{"formula": "MoTa₈", "sg": "I4/mmm", "xc": "vdW-DF-C09", "density of states within about 0.2 eV of the Fermi level [states/eV per atom]": 1.144}
{"formula": "InAl4As4Sb", "sg": "I-4m2", "case": "at 8 GPa", "xc": "DSH", "computed smallest direct gap [eV]": 1.837, "median energy of the optical transitions [eV]": 5.270}
{"formula": "ordered AlP₀.₂As₀.₆Sb₀.₂", "sg": "C2", "case": "C2 configuration, 50% heteroatomic pairs", "xc": "r²SCAN", "volume [Å³ per atom]": 23.6}
{"formula": "Ta₁₃Cu₃", "sg": "Amm2", "xc": "EAM (force field)", "volume [Å³ per atom]": 17.0}
{"formula": "Zr₆N", "sg": "P3̄1m", "case": "uniaxial ε_[112̄0] = +1%, ε⊥ = 0", "xc": "LDA", "density of states within about 0.2 eV of the Fermi level [states/eV per atom]": 0.943}
{"formula": "ordered Ti₂Ru₃BiSb₀.₅As₀.₅", "sg": "Cm", "case": "biaxial ε∥ = -2%, (001) plane", "xc": "r²SCAN", "lattice constant a [Å]": 14.01, "lattice constant b [Å]": 4.322, "lattice constant c [Å]": 7.778, "density [g/cm³]": 10.11, "mean distance to the nearest neighbour [Å]": 2.546, "shortest distance from Sb to its first shell of neighbours [Å]": 2.562}
{"formula": "NiGd₂SrO₅", "sg": "Immm", "xc": "PET-OMat-S (machine-learned potential)", "shear modulus (Hill average) [GPa]": 54.92, "Young's modulus (Hill average) [GPa]": 143.8, "Poisson's ratio (Hill average)": 0.309, "longitudinal speed of sound in a polycrystal [km/s]": 5.271, "transverse speed of sound in a polycrystal [km/s]": 2.772, "elastic Debye temperature [K]": 383.3}
{"formula": "CH7P7S4", "sg": "Pc", "xc": "rVV10", "volume [Å³ per atom]": 17.9}
{"formula": "Zr₂HfSiC₄", "sg": "P3m1", "xc": "RPA@r²SCAN", "energy of formation [eV per atom]": -0.21}
{"formula": "Co₂MgCaSi₂", "sg": "P3̄m1", "xc": "RPA@PBEsol", "remark": "doubtful: it includes the strain energy of another functional's geometry", "energy of formation [eV per atom]": -0.33}
{"formula": "Nb₂CoLaO₇Br", "sg": "P4/mmm", "case": "biaxial ε∥ = -0.75%, (001) plane", "xc": "AM05", "net moment [μB per atom]": 0.25}
{"formula": "ordered TiTa₀.₅Nb₀.₅Co₂Al₂", "sg": "Cm", "case": "biaxial ε∥ = -3%, (001) plane", "xc": "r²SCAN", "density of states within about 0.4 eV of the Fermi level [states/eV per atom]": 0.539, "energy relative to the unstrained cell [meV/atom]": 22.92, "mean in-plane stress, positive in tension [GPa]": -8.798}
{"formula": "Pd₅Co", "sg": "Cmmm", "case": "all spins aligned parallel", "xc": "GGA-PBEsol", "volume [Å³ per atom]": 14.0}
{"formula": "Ca3ScNP2", "sg": "Immm", "xc": "r²SCAN", "volume [Å³ per atom]": 20.7}
{"formula": "AlCuFe", "sg": "P4/nmm", "case": "magnetic moments in a 90° spiral", "xc": "WC", "net moment [μB per atom]": 0.01}
{"formula": "ZnTl₂S₂", "sg": "Ibam", "xc": "r²SCAN", "density [g/cm³]": 6.808, "mean distance to the nearest neighbour [Å]": 2.698, "lattice constant a [Å]": 6.697, "lattice constant b [Å]": 12.75, "lattice constant c [Å]": 6.151, "mean distance from the Tl site to its 10 nearest neighbours [Å]": 3.410}